monoclinic HfO2 [#14], Li–Ba defect pair (Li_i–Ba_Hf) by HSE06 hybrid DFT => binding energy of the complex (positive = bound) for (Ba_Hf-Li_i)¹⁻ from Ba_Hf²⁻ + Li_i¹⁺ 0.72 eV